Computed values

perovskite YGaO3 [Pnma], Ge substituting for Ga, 1 in 8
functional: DFT (r2SCAN)
calculated maximum bandgap in the neighbourhood of the Fermi energy: 3.990 eV
calculated gap between the highest occupied and lowest unoccupied levels: 0.000 eV

Y2NiPdAs2 [Pmc2_1]
functional: hybrid DFT (HSE06)
calculated band gap E_g: 0.0 eV

ZnS [P3m1]
functional: DFT (r2SCAN)
a-axis length: 3.808 angstrom
lattice parameter c: 24.94 angstrom

Sc2CuAl [P4/mmm], substitutional Zr impurity at the Sc site, 12.5% Zr doping
functional: DFT (r2SCAN)
a-axis length: 3.228 angstrom
lattice parameter c: 6.979 angstrom
⟨d_NN⟩ (dopant site, 13-fold coordination): 3.031 angstrom
atomic volume change ΔΩ/Ω_0: -0.335 %

NaMg2AlS4 [I-42m], (100) surface, 12.0 Å film
functional: WC
calculated band gap E_g: 2.2 eV

PdSe2 [Pa-3], substitutional Cr impurity at the Pd site, site fraction 1/8
functional: DFT (PBEsol)
average DOS within approximately ±0.4 eV of the Fermi level: 0.592 states/eV per atom
spin polarisation in the vicinity of the Fermi level: -1.17 %
cell spin magnetic moment: 0.277 μB
largest local magnetic moment (spin contribution): 0.458 μB

Ca5Mg4Y(101) surface [P4/mmm], film thickness 3.8 Å
functional: HSE12s
calculated band gap E_g: 0.0 eV

KH3Cu2P2O8F2 [C2/m], neutral H-site vacancy (2-fold site), supercell size: 36 atoms
functional: hybrid DFT (HSE06)
remark: doubtful: the k-mesh, or the interpolation on it, may be too coarse
calculated gap between the highest occupied and lowest unoccupied levels: 0.145 eV

HgTl4S2 [P-1], (100) surface, 11.6 Å film
functional: HISS+SOC
calculated minimum vertical band gap: 1.774 eV

Mg3RhPt2 [P-3m1]
functional: DFT (PBEsol)
calculated band gap E_g: 0.0 eV

MnCoNi6 [C2/m], neutral O interstitial, 32-atom cell, from the pure elements
functional: hybrid DFT (HSE06)
remark: doubtful: it includes the strain energy of another functional's geometry
formation energy: -0.2 eV

LiLuTe2 [P-3m1]
functional: PET-MAD-S 1.6 (machine-learned potential)
ΔE_f: -1.5 eV/atom